[ωB97M-V/C-PCM//B3LYP-D4] the aqueous reaction CH3C(O)OOH + Ge(OH)2(SiH3)2 → CH3COOH + Ge(OH)2(SiH3)(OSiH3), undissociated molecules at 1 mol/L in pure water, no explicit solvent (remark: checked against only a few measurements): ΔG_rxn at 25 °C = -458.5 kJ/mol